Simulation summary

Compound	Symmetry	System	Theory	Remark	Planar fault energy [mJ/m²]
cubic AlAs	F-43m	(110) antiphase boundary, offset in-plane from the ideal structure, free-hole density nh = 10×10²⁰/cm³	r2SCAN	not checked against measurements	821
cubic Cu3Pd	Pm-3m	coherent (111) twin boundary	PBEsol on r2SCAN geometries	not checked against measurements	-8.7